At the r2SCAN+rVV10 level, BaIn2Bi (Cmcm) shows a spin polarisation of the current, negative for the minority spin of 0.00 %, a root-mean-square Fermi velocity of 8.51 10⁵ m/s, a lowest plasma frequency of any direction of 3.49 eV, a resistivity times mean free path of 21.1 10⁻¹⁶ Ω m², a resistivity times mean free path, along the best axis of 14.0 10⁻¹⁶ Ω m² and a resistivity times mean free path, along the worst axis of 31.9 10⁻¹⁶ Ω m².

According to r2SCAN+rVV10, KBaHgSbO₆ (F4̄3m) has a spin polarisation of the current, negative for the minority spin of 0.00 %, a root-mean-square Fermi velocity of 2.58 10⁵ m/s, a lowest plasma frequency of any direction of 2.57 eV, a resistivity times mean free path of 23.3 10⁻¹⁶ Ω m², a resistivity times mean free path, along the best axis of 23.3 10⁻¹⁶ Ω m² and a resistivity times mean free path, along the worst axis of 23.3 10⁻¹⁶ Ω m².

At the r2SCAN+rVV10 level, Sc₆OsTe₂ (P6̄2m) shows a spin polarisation of the current, negative for the minority spin of 0.00 %, a root-mean-square Fermi velocity of 1.82 10⁵ m/s, a lowest plasma frequency of any direction of 1.58 eV, a resistivity times mean free path of 33.1 10⁻¹⁶ Ω m², a resistivity times mean free path, along the best axis of 25.2 10⁻¹⁶ Ω m² and a resistivity times mean free path, along the worst axis of 39.1 10⁻¹⁶ Ω m².

At the r²SCAN level, Cu₉Au₅ (R3̄m) shows a spin polarisation of the current, negative for the minority spin of 0.00 %, a lowest plasma frequency of any direction of 6.37 eV, a highest plasma frequency of any direction of 6.99 eV, a resistivity times mean free path of 9.7 10⁻¹⁶ Ω m², a resistivity times mean free path, along the best axis of 9.0 10⁻¹⁶ Ω m² and a resistivity times mean free path, along the worst axis of 11.3 10⁻¹⁶ Ω m².

At the r2SCAN+rVV10 level, Sc₁₅Os₅C₁₉ (Cm) shows a spin polarisation of the current, negative for the minority spin of 0.00 %, a root-mean-square Fermi velocity of 2.88 10⁵ m/s, a lowest plasma frequency of any direction of 1.00 eV, a resistivity times mean free path of 32.8 10⁻¹⁶ Ω m², a resistivity times mean free path, along the best axis of 13.4 10⁻¹⁶ Ω m² and a resistivity times mean free path, along the worst axis of 134.8 10⁻¹⁶ Ω m².

At the r²SCAN level, SbTe₄ (R3̄m) shows a spin polarisation of the current, negative for the minority spin of 0.00 %, a lowest plasma frequency of any direction of 5.67 eV, a highest plasma frequency of any direction of 6.44 eV, a resistivity times mean free path of 13.3 10⁻¹⁶ Ω m², a resistivity times mean free path, along the best axis of 12.5 10⁻¹⁶ Ω m² and a resistivity times mean free path, along the worst axis of 15.2 10⁻¹⁶ Ω m².

At the r2SCAN+rVV10 level, Ba2ZnSbO6 (Fm-3m) shows a spin polarisation of the current, negative for the minority spin of -100 %, a root-mean-square Fermi velocity of 1.79 10⁵ m/s, a lowest plasma frequency of any direction of 2.01 eV, a resistivity times mean free path of 23.0 10⁻¹⁶ Ω m², a resistivity times mean free path, along the best axis of 23.0 10⁻¹⁶ Ω m² and a resistivity times mean free path, along the worst axis of 23.0 10⁻¹⁶ Ω m².

At the r²SCAN level, Y4C2Se (R-3m) shows a spin polarisation of the current, negative for the minority spin of 0.00 %, a lowest plasma frequency of any direction of 0.82 eV, a highest plasma frequency of any direction of 2.91 eV, a resistivity times mean free path of 30.8 10⁻¹⁶ Ω m², a resistivity times mean free path, along the best axis of 21.3 10⁻¹⁶ Ω m² and a resistivity times mean free path, along the worst axis of 292.0 10⁻¹⁶ Ω m².

According to r²SCAN, Hf3Ti (P63/mmc) has a spin polarisation of the current, negative for the minority spin of 0.00 %, a lowest plasma frequency of any direction of 3.68 eV, a highest plasma frequency of any direction of 3.77 eV, a resistivity times mean free path of 14.7 10⁻¹⁶ Ω m², a resistivity times mean free path, along the best axis of 13.8 10⁻¹⁶ Ω m² and a resistivity times mean free path, along the worst axis of 15.2 10⁻¹⁶ Ω m².

According to r²SCAN, Ta7Nb11Te24 (Pm) has a spin polarisation of the current, negative for the minority spin of 0.00 %, a lowest plasma frequency of any direction of 0.45 eV, a highest plasma frequency in r2SCAN of 2.94 eV, a resistivity times mean free path of 44.4 10⁻¹⁶ Ω m², a resistivity times mean free path, along the best axis of 15.9 10⁻¹⁶ Ω m² and a resistivity times mean free path, along the worst axis of 465.2 10⁻¹⁶ Ω m².

At the r2SCAN+rVV10 level, ZrTa₂S₆ (C2/m) shows a spin polarisation of the current, negative for the minority spin of 0.00 %, a root-mean-square Fermi velocity of 4.79 10⁵ m/s, a lowest plasma frequency of any direction of 1.22 eV, a resistivity times mean free path of 18.4 10⁻¹⁶ Ω m², a resistivity times mean free path, along the best axis of 11.3 10⁻¹⁶ Ω m² and a resistivity times mean free path, along the worst axis of 143.1 10⁻¹⁶ Ω m².

According to r²SCAN, PaRuGe (Pnma) has a spin polarisation of the current, negative for the minority spin of 0.00 %, a lowest plasma frequency of any direction of 1.95 eV, a highest plasma frequency of any direction of 2.09 eV, a resistivity times mean free path of 26.2 10⁻¹⁶ Ω m², a resistivity times mean free path, along the best axis of 23.9 10⁻¹⁶ Ω m² and a resistivity times mean free path, along the worst axis of 31.9 10⁻¹⁶ Ω m².

According to r2SCAN+rVV10, BiGeTe₂ (R3̄m) has a spin polarisation of the current, negative for the minority spin of 0.00 %, a root-mean-square Fermi velocity of 11.48 10⁵ m/s, a lowest plasma frequency of any direction of 6.57 eV, a resistivity times mean free path of 10.4 10⁻¹⁶ Ω m², a resistivity times mean free path, along the best axis of 7.3 10⁻¹⁶ Ω m² and a resistivity times mean free path, along the worst axis of 13.3 10⁻¹⁶ Ω m².

According to r²SCAN, Rb₂KBi₃O₉ (P4/mmm) has a spin polarisation of the current, negative for the minority spin of 0.00 %, a lowest plasma frequency of any direction of 2.45 eV, a highest plasma frequency of any direction of 2.48 eV, a resistivity times mean free path of 33.9 10⁻¹⁶ Ω m², a resistivity times mean free path, along the best axis of 33.3 10⁻¹⁶ Ω m² and a resistivity times mean free path, along the worst axis of 35.2 10⁻¹⁶ Ω m².

At the r²SCAN level, Sb₅Te₄ (P3̄m1) shows a spin polarisation of the current, negative for the minority spin of 0.00 %, a lowest plasma frequency of any direction of 3.07 eV, a highest plasma frequency of any direction of 4.41 eV, a resistivity times mean free path of 21.9 10⁻¹⁶ Ω m², a resistivity times mean free path, along the best axis of 18.5 10⁻¹⁶ Ω m² and a resistivity times mean free path, along the worst axis of 34.4 10⁻¹⁶ Ω m².

At the r²SCAN level, In₃S₄ (R3̄m) shows a spin polarisation of the current, negative for the minority spin of 0.00 %, a lowest plasma frequency of any direction of 0.87 eV, a highest plasma frequency of any direction of 4.08 eV, a resistivity times mean free path of 36.8 10⁻¹⁶ Ω m², a resistivity times mean free path, along the best axis of 25.3 10⁻¹⁶ Ω m² and a resistivity times mean free path, along the worst axis of 424.4 10⁻¹⁶ Ω m².

According to r²SCAN, YbPdSn2 (Cmcm) has a spin polarisation of the current, negative for the minority spin of 0.00 %, a lowest plasma frequency of any direction of 3.82 eV, a highest plasma frequency of any direction of 3.91 eV, a resistivity times mean free path of 17.9 10⁻¹⁶ Ω m², a resistivity times mean free path, along the best axis of 17.7 10⁻¹⁶ Ω m² and a resistivity times mean free path, along the worst axis of 18.2 10⁻¹⁶ Ω m².

According to r²SCAN, IrAl₄ (Cmmm) has a spin polarisation of the current, negative for the minority spin of 0.00 %, a lowest plasma frequency of any direction of 2.79 eV, a highest plasma frequency of any direction of 5.97 eV, a resistivity times mean free path of 19.8 10⁻¹⁶ Ω m², a resistivity times mean free path, along the best axis of 12.6 10⁻¹⁶ Ω m² and a resistivity times mean free path, along the worst axis of 40.6 10⁻¹⁶ Ω m².

At the r2SCAN+D4 level, PtTe2 (P-3m1) shows a spin polarisation of the current, negative for the minority spin of 0.00 %, a root-mean-square Fermi velocity of 6.16 10⁵ m/s, a plasma frequency along a of 4.03 eV, a plasma frequency along b of 4.03 eV, a plasma frequency along c of 3.90 eV and a lowest plasma frequency of any direction of 3.90 eV.

According to r2SCAN+rVV10, Zr₂S₃ (R3̄m) has a spin polarisation of the current, negative for the minority spin of 0.00 %, a root-mean-square Fermi velocity of 5.06 10⁵ m/s, a lowest plasma frequency of any direction of 0.97 eV, a resistivity times mean free path of 29.5 10⁻¹⁶ Ω m², a resistivity times mean free path, along the best axis of 20.8 10⁻¹⁶ Ω m² and a resistivity times mean free path, along the worst axis of 181.6 10⁻¹⁶ Ω m².

At the r²SCAN level, Ti₃O (R3̄c) shows a spin polarisation of the current, negative for the minority spin of 0.00 %, a lowest plasma frequency of any direction of 1.72 eV, a highest plasma frequency of any direction of 2.48 eV, a resistivity times mean free path of 28.6 10⁻¹⁶ Ω m², a resistivity times mean free path, along the best axis of 17.6 10⁻¹⁶ Ω m² and a resistivity times mean free path, along the worst axis of 41.6 10⁻¹⁶ Ω m².

At the r2SCAN+rVV10 level, TiGeTe (P4/nmm) shows a spin polarisation of the current, negative for the minority spin of 0.00 %, a root-mean-square Fermi velocity of 5.31 10⁵ m/s, a lowest plasma frequency of any direction of 1.13 eV, a resistivity times mean free path of 31.4 10⁻¹⁶ Ω m², a resistivity times mean free path, along the best axis of 22.5 10⁻¹⁶ Ω m² and a resistivity times mean free path, along the worst axis of 145.4 10⁻¹⁶ Ω m².

According to r²SCAN, PdAu₃H (P4/nmm) has a spin polarisation of the current, negative for the minority spin of 0.00 %, a lowest plasma frequency of any direction of 6.79 eV, a highest plasma frequency of any direction of 7.14 eV, a resistivity times mean free path of 11.2 10⁻¹⁶ Ω m², a resistivity times mean free path, along the best axis of 10.8 10⁻¹⁶ Ω m² and a resistivity times mean free path, along the worst axis of 12.1 10⁻¹⁶ Ω m².

At the r²SCAN level, WRuB₄ (P6̄m2) shows a spin polarisation of the current, negative for the minority spin of 0.00 %, a lowest plasma frequency of any direction of 3.68 eV, a highest plasma frequency of any direction of 7.14 eV, a resistivity times mean free path of 10.7 10⁻¹⁶ Ω m², a resistivity times mean free path, along the best axis of 6.0 10⁻¹⁶ Ω m² and a resistivity times mean free path, along the worst axis of 17.4 10⁻¹⁶ Ω m².